DFT results

Fe2Ir (001) (C2/m, No. 12), thickness t = 17.5 Å by r²SCAN → WF 4.7 eV
La5FeAg2, slab model of the (010) surface, thickness: approx. 12 Å, indexing: ordered cell, substitution: Y for outermost La by HSE → WF 3.1 eV